Computed values

crystal  space group  case  theory  theoretical energy band gap [eV]  lab value
tetragonal Al2AgNaS4  I-4, tetragonal  -  HISS  4.19  -
tetragonal InAu2Ta2  I4/mmm, tetragonal  -  DFT (PBEsol)  0.00  -
trigonal Ti2HfC3  P-3m1, trigonal  -  hybrid DFT (HSE06)  0.00  -
NaTiFeBiO6  R3  -  DFT (PBEsol)  0.00  -
tetragonal Ga2MgSiP4  I-42m, tetragonal  -  DFT (LDA)  1.41  -
rhombohedral ordered CdSe0.4Te0.6  R3m, rhombohedral  -  DFT (r2SCAN)  0.65  CdSe0.4Te0.6 (alloy): band gap 1.32 eV (minimum of gap versus composition)
WSeTe  C2/m  -1% biaxial strain in the (100) plane  rVV10  0.00  -
cubic AgNa3F3Br  Pm-3m, cubic  -  DFT (LDA)  1.38  -
tetragonal Sn2Y2La2O  I4/mmm, tetragonal  -  DFT (r2SCAN)  0.00  -
In2ZrF6  C2/m  +2% uniaxial strain along [100]  r2SCAN+SOC  2.95  -
tetragonal V2PtSi2  P4/mbm, tetragonal  cell parameters taken from PtNi2Si2  hybrid DFT (HSE06)  0.00  -
cubic GaCuPdIr  F-43m, cubic  +2% (001) biaxial strain, out-of-plane dimension fixed  DFT (r2SCAN)  0.00  -
rhombohedral Al2In2P3As  R3m, rhombohedral  biaxial ε∥ = +3%, (0001) plane  hybrid DFT (HSE06)  1.54  -
tetragonal Al3CuAg2W2  P4mm, tetragonal  -  hybrid DFT (HSE06)  0.00  -
trigonal SnAl2ZnO6  P-3m1, trigonal  -  HSEsol  0.57  -
NbOClBr2  C2  -  r2SCAN+D3(BJ)  2.34  -
orthorhombic Ba4AsCl5  Immm, orthorhombic  -  mTASK  3.28  -
chalcostibite copper antimony disulphide  Pnma, orthorhombic  -  TASK  1.31  band gap 1.5 eV
tetragonal Mn3Si4  I4/mmm, tetragonal  -  DFT (r2SCAN)  0.00  -
orthorhombic barium titanium oxide  -  sheared by +1.5% between the [001] and [010] axes  PBEsol+SOC  2.16  BaTiO3 (perovskite): band gap 3.2 eV (approximate, undoped)
orthorhombic CuCsS  Cmcm, orthorhombic  -  DD-PBE0  3.67  -
gamma-Si3N4  Fd-3m  +2% biaxial strain in the (111) plane  DFT (r2SCAN)  3.52  unstrained Si3N4 (γ, spinel, Fd-3m): band gap 5.05 eV (direct)
monoclinic Ga2In2S5Se  C2, monoclinic  under uniaxial strain of -4.5% in the [100] direction  SCAN0  1.96  -
tetragonal BiLiOSe  P4/nmm, tetragonal  -  M06  2.90  -